Calculated properties

Compound, System, Theory, Remark, Result
"hydroxylated monoclinic HfO2(-111), with 2.3 terminal OH and 2.3 bridging OH per nm²", "band of the Hf-Cl stretch of Cl bonded to Hf (mixed with the skeletal bend at Hf bonded to three Cl and three O; skeletal bend at Hf bonded to Cl and six O; one mode per cell) at the reacting site before the step O-H* + O-HfCl3* → (O)2HfCl2* + HCl (earlier: HfCl4 binds at O-H and loses Cl as HCl), 1.3 nm² cell", DFT (PBEsol), -, mean length of the stretching bonds 2.345 Å
H-passivated Si(100)-2×1 surface made up of H–Si–Si–H dimers, "band of the antisymmetric C-H stretch of CH3 bonded to N (the higher in wavenumber of 2 such; one mode per cell) at the reacting site after the step Si-H* + Hf(NEtMe)4 → Si-Hf(NEtMe)3* + HNEtMe, cell area 1.2 nm²", r2SCAN+rVV10, the product may have lower forms, mean length of the stretching bonds 1.094 Å; Cartesian force constant between the bond's two atoms (along the bond) 29.5 eV/Å²
low-cristobalite SiO₂(101) (single-silanol coverage: 4.9 nm⁻²), "band of the O-H stretch of weakly hydrogen-bonded OH bonded to Si (3 modes per cell) at the reacting site after the step O-H* + SiMe3Cl → O-SiMe2Cl* + CH4, cell area 1.6 nm²", r2SCAN+rVV10, the product may have lower forms, mean length of the stretching bonds 0.965 Å; Cartesian force constant between the bond's two atoms (along the bond) 47.9 eV/Å²; hydrogen-bond length from H to Cl or O 2.41 Å
β-Si3N4(0001) with 6.0 NH2 and 6.0 NH per nm², "band of the symmetric N-H stretch of weakly hydrogen-bonded NH2 bonded to Si (3 modes per cell) at the reacting site before the step N-H* + HfCp(NMe2)3 → N-Hf(C5H5)(NMe2)2* + HNMe2, 1.5 nm² cell", rev-vdW-DF2, -, mean length of the stretching bonds 1.021 Å
(0001)-oriented α-Al₂O₃ with a hydroxylated surface (15.3 bridging OH sites/nm²), "band of the O-H stretch of OH bonded to two Al (the higher in wavenumber of 2 such; 2 modes per cell) at the reacting site before the step O-H* + HfCl4 → O-HfCl3* + HCl, cell area 1.4 nm²", rev-vdW-DF2, -, mean length of the stretching bonds 0.968 Å
"Ge(100)-(2×1) with coadsorbed OH and H (one pair per dimer, all OH along one edge of the dimer row)", "band of the Ge-O stretch of OH bonded to Ge (2 modes per cell) at the reacting site before the step O-H* + Hf(NEtMe)4 → O-Hf(NEtMe)3* + HNEtMe, cell area 1.3 nm²", r2SCAN+rVV10, -, mean length of the stretching bonds 1.805 Å; Cartesian force constant between the bond's two atoms (along the bond) 18.8 eV/Å²
fully OH-covered Si-face 4H-SiC(0001) surface (one OH on each surface Si), "band of the Si-O stretch of OH bonded to Si (mixed with the motion of the slab's own bonds; 2 modes per cell) at the reacting site before the step O-H* + SiMe3(NMe2) → O-SiMe3* + HNMe2, cell area 1.0 nm²", r2SCAN+rVV10, an idealized termination, mean length of the stretching bonds 1.654 Å; Cartesian force constant between the bond's two atoms (along the bond) 23.5 eV/Å²
bare aluminum (111) substrate, "band of the Mo-O stretch of O bonded to Mo (one mode per cell) at the reacting site after the step MoOCl4 → MoOCl3* + Cl*, cell area 1.1 nm²", rev-vdW-DF2, the product may have lower forms, mean length of the stretching bonds 1.684 Å
"AlN(0001), with OH on three in four of the top Al atoms and H2O on the rest", "band of the O-H stretch of OH bonded to Al (2 modes per cell), 1.0 nm² cell", r2SCAN+rVV10, the slab has an unscreened polarization field, mean length of the stretching bonds 0.963 Å
bare copper (111) substrate, "band of the antisymmetric C-H stretch of CH3 bonded to C (mixed with the antisymmetric C-H stretch of CH2 bonded to C and S; the lower in wavenumber of 2 such; one mode per cell) at the reacting site after the step EtSH → SEt* + H* (EtSH dissociates at a bond to H), cell area 0.9 nm²", DFT (PBEsol), the product may have lower forms, mean length of the stretching bonds 1.105 Å